First-principles data

Y2Cu2Ga (space group Immm), (100) surface, 8.2 Å film / r²SCAN / work function: 3.58 eV
NiPtTa4, thin (101)-oriented layer, t ≈ 8 Å, outermost Ni atoms replaced with Co / r²SCAN / work function: 4.39 eV
Ba2Ga2SrZn2(11-20) surface (space group R-3m), 4.5 Å thick / GGA-PBEsol / work function: 2.69 eV
FePd6Zn5(100) surface (space group C2/m), 19.6 Å thick / GGA-PBEsol / work function: 4.87 eV
Ag7Cu2(010) surface (space group P-1), 9.6 Å thick / LDA / work function: 4.32 eV
Co3FePd3(100) surface (space group Imm2), 6.6 Å thick / GGA-PBEsol / work function: 4.51 eV
NbGe, (001) film, about 10 Å thick / r²SCAN / work function: 4.08 eV
HfN2Ti2(010) surface (space group Immm), 4.1 Å thick / r²SCAN / work function: 2.87 eV
InPd4Sc2Zn(10-10) surface (space group R-3m), 6.5 Å thick / GGA-PBEsol / work function: 3.81 eV
YAu2 (space group I4/mmm), (001) surface, 4.5 Å film / r²SCAN / work function: 4.42 eV
CuRh2W(100) surface (space group I4/mmm), 9.6 Å thick / WC / work function: 4.77 eV
MgY2Ag, (110) film, about 10 Å thick, with Cu for the outermost Ag / MS-B86bl / work function: 3.47 eV
Cu3IrRh3(0001) surface (space group P63/m), 6.5 Å thick / vdW-DF3-opt2 / work function: 5.40 eV
Au4BaLa(100) surface (space group I-4m2), 8.4 Å thick / HISS / work function: 3.07 eV
Ag4Se4Si(010) surface (space group Cm), 4.4 Å thick / vdW-DF-cx / work function: 5.25 eV
Mo2Ta3W(110) surface (space group P4/mmm), 4.5 Å thick / r²SCAN+rVV10 / work function: 4.70 eV
Hf2PtS3Se3, Bi replacing Se (site 1 of 3) in a sheet, substituted fraction x = 1/9 / GGA-PBEsol (remark: doubtful) / work function: 4.82 eV
Al5Ni2, thin (001)-oriented layer, roughly 10 angstroms thick / HSE06 / work function: 4.46 eV
AlCa2Sr, thin (110)-oriented layer, thickness: approx. 8 Å, indexing: ordered cell, substitution: La for outermost Ca / AM05 / work function: 2.09 eV
Au2SiTe4 (space group I-42m), (101) surface, 15.6 Å film / vdW-DF3-opt2 / work function: 5.13 eV
Po(111) surface (space group Pm-3m), 11.4 Å thick / HSE12s (remark: doubtful) / work function: 5.39 eV
La3N3Ni2P2(100) surface (space group I4/mmm), 5.7 Å thick / HSE06 / work function: 2.44 eV
Cu5Mg(100) surface (space group C2/m), 11.6 Å thick / GGA-PBEsol / work function: 4.44 eV
GeLaNi2Sb(110) surface (space group P4/nmm), 8.6 Å thick / HSE06 / work function: 4.12 eV